Simulation summary

Calculations on As-site Sb impurity at the Lomer edge dislocation with Ga core in GaAs (gallium arsenide) in F-43m, no. 216 (Burgers vector 1/2⟨110⟩, line along ⟨110⟩, glide plane (001), core structure: 5/7 ring, one defect per 16.0 Å of line) with DFT-r2SCAN (remark: the crystal between the cell's cores is strongly sheared) yield a distance between Sb and its closest neighboring atom at the core, charge 0 of 2.67 Å, a Löwdin charge on Sb at the dislocation core in charge state 0 of 0.18 e, a distance r from the core center, most stable site, charge state 0 of 2.6 Å and an excess Voronoi volume of its most stable site in the clean dislocation core, for charge state 0 of 23.7 %.